crystal & space group & theory & result \\
\hline
Sc₂B & P3̄m1, #164 & DFT (r2SCAN) & theoretical density 2.60 g/cm³; cohesive energy of the solid 4.81 eV atom⁻¹; N(EF) 0.683 per eV per atom \\
CrFe₃As₃ & C2/m, #12 & r²SCAN+rVV10 & theoretical density 7.03 g/cm³; energy above the lowest-energy combination of other phases 69 meV/atom; cohesive energy of the solid 4.08 eV atom⁻¹; N(EF) 0.54 per eV per atom \\